First-principles data

## Bi3SbTe6 (space group #8), sheet, 1 monolayer
PBEsol+D3(BJ) results
VBM depth below vacuum: 5.17 eV

## θ-Al2Cu(101) (space group #140), slab thickness = 5.6 Å
PBEsol results
electron work function: 4.49 eV

## Co9S8 (space group #139), substitutional Fe on the Co site (7-fold site), 1-in-18 replacement
PBE results
remark: doubtful
substitutional energy: 0.11 eV

## Ga2NAs (space group P3m1), (11-20) surface, 5.4 Å film
r2SCAN results
VBM depth below vacuum: 5.28 eV

## B19 WIr (space group Pmma), (100) surface, 4.4 Å film
r2SCAN results
electron work function: 4.93 eV

## InGaAl2Sb4 (space group #6), neutral Sb antisite on the Ga site, 32-atom supercell, elemental reference states
PET-OMat-S+D3(BJ) (machine-learned potential) results
energy of formation: 1.42 eV

## ordered Mg0.5Zn0.5F2 (space group #65), substitutional Ga on the Zn site, -2% (001) epitaxial strain ({001} in tetragonal indexing), dopant fraction 1/4
PBE results
substitutional energy: 1.49 eV

## C (space group #166), sheet, 2 layers thick
rVV10 results
average nearest-neighbor distance: 1.426 Å
out-of-plane distance between the outermost atoms: 3.608 Å
mean interlayer spacing ⟨d⟩: 3.608 Å

## PbS, sheet
HSE06@PBE results
VBM depth below vacuum: 4.76 eV

## Ba2SeSO6 (space group #6)
MACE-MPA-0+D3(BJ) (machine-learned potential) results
B_0: 51 GPa

## MnCoPt3Ni3 (space group #99)
MACE-MPA-0 (machine-learned potential) results
heat of formation: -0.12 eV/atom

## WMoSeTe3 (space group #8), neutral vacancy on the Te sublattice (site 6 of 6), 24 atoms/cell
LDA results
remark: doubtful
net spin magnetization integrated over the cell: 0.168 μB
max. atomic spin moment m_s: 0.054 μB